1. AlN(0001) with 0.75 F per top-layer Al atom, surface Al atom (bonded to 3 N; 1.9 Å below the adsorbate-free surface's top heavy atom) beside intact adsorbed ZnEt2, surface concentration Γ = 1.00 nm⁻²: HSE06 ΔSCF on r2SCAN+rVV10 geometries (remark: its lab check passed, but had no case like this; the slab has an unscreened polarization field; the slab's own field lowers the top's lines by roughly 0.55 eV against the substrate's; its calibration, in a metal, may not carry over; at best metastable, as a reacted form is lower; a bond of the surface opens) core-level Al 2p3/2 binding energy (from the vacuum level of the adsorbate-free surface, calibrated to one measured line) 80.81 eV
2. bare Al(111), surface Al atom (bonded to 6 Al, and to N of the adsorbate; 0.7 Å above the adsorbate-free surface's top heavy atom) beside the adsorbed product of the step SiH3(NiPr2) → SiH3* + NiPr2*, coverage 0.91 per nm²: RPBE ΔSCF on r2SCAN+rVV10 geometries (remark: its lab check passed, but had no case like this; the product may have lower forms) core-level Al 2p3/2 binding energy (from the Fermi level, calibrated to one measured line) 72.74 eV, core-level Al 2p3/2 binding-energy shift (relative to the substrate's own line) 0.10 eV
3. hydroxyl-covered (0001) face of alpha-Al2O3 bearing 15.3 bridged OH groups per square nanometre, Al atom (in C2H6AlO; bonded to O and C, and to 2 O of the surface) of the adsorbed product of the step O-AlMe2* + H2O2 → O-AlMe(OMe)* + H2O (earlier: AlMe3 monomer binds at O-H and loses Me as CH4), surface concentration Γ = 0.73 nm⁻²: PBEsol ΔSCF on r2SCAN+rVV10 geometries (remark: its lab check passed, but had no case like this; its calibration, in a metal, may not carry over; the product may have lower forms) core-level Al 2p3/2 binding energy (from the vacuum level of the adsorbate-free surface, calibrated to one measured line) 77.37 eV